First-principles data

amorphous Ga-Zn mixed oxide with a molar Ga-to-Zn ratio of 1:5, Zn atom (bonded to 4 O; 2.69 Å from the defect) at interstitial H (charge -1; as a hydroxyl; nearest metals Zn at 2.4 Å, Zn at 2.6 Å, Zn at 2.7 Å, Zn at 2.7 Å and Zn at 2.7 Å) by LAK on r2SCAN geometries (remark: such values missed their lab check; a learned potential made the glass; metals trap two of the electrons, and in HSE06 such forms are almost never as stable as charge +1; includes a lasting rearrangement of the glass; the sign means little, as η is near 1) → quadrupole coupling C_Q of ⁶⁷Zn 30.4 MHz
volume diffusion of indium in copper by r2SCAN (remark: this method missed its lab check) → activation energy including any defect formation 1.69 eV
interstitial nitrogen just below the Al/Ir-terminated (110) surface of IrAl, the most weakly bound atom of an adsorbed layer of 5.9 N atoms/nm² (3 per cell), with the others left on the surface, most stable site up to 2.15 Å deep by rev-vdW-DF2 (remark: the layer reconstructs the surface, and other reconstructions may be lower) → vibrational frequency of N in the fixed host (lowest of three modes) 366 cm⁻¹, vibrational frequency of N in the fixed host (middle of three modes) 412 cm⁻¹, vibrational frequency of N in the fixed host (highest of three modes) 588 cm⁻¹
monoclinic zirconia, gallium-yttrium pair (Ga_Zr–Y_Zr), charge -2 by r2SCAN (remark: such values missed their lab check, which had only other elements) → initial-state Zr 3d binding-energy shift from the perfect crystal (one atom 2.8 Å from the defect's centre) -0.64 eV, initial-state Zr 3d binding-energy shift from the perfect crystal (one atom 3.1 Å from the defect's centre) -0.42 eV